When a C atom (in C7H9O2Si; bonded to H and 2 C; one of 5 alike) of the adsorbed product of the step O-SiPh(OMe)2* + H2O → O-SiPh(OH)(OMe)* + MeOH (earlier: SiPh(OMe)3 binds at O-H and loses OMe as MeOH) on OH-terminated α-cristobalite SiO2(101) bearing 4.9 single Si–OH groups per square nanometer (adsorption density 0.61 nm⁻²) is calculated with PBEsol ΔSCF on r2SCAN+rVV10 geometries (remark: not checked against measurements; the product may have lower forms), the core-level C 1s binding-energy shift (relative to C bonded to H and 2 C in gaseous SiPh(OMe)3, a mean over 2 such atoms) is 0.08 eV.

We ran PBEsol ΔSCF on r2SCAN+rVV10 geometries on a C atom (bonded to 2 H and C, and to Hf of the surface) of intact adsorbed C2H4 on fluorinated m-HfO2(001) with 7.6 bridging F/nm² (adsorption density 0.95 nm⁻²) (remark: not checked against measurements; one of several forms of this termination; the surface is metastable, as it has a lower form) and found that its core-level C 1s binding-energy shift (relative to C bonded to 2 H and C in gaseous C2H4) is -0.37 eV.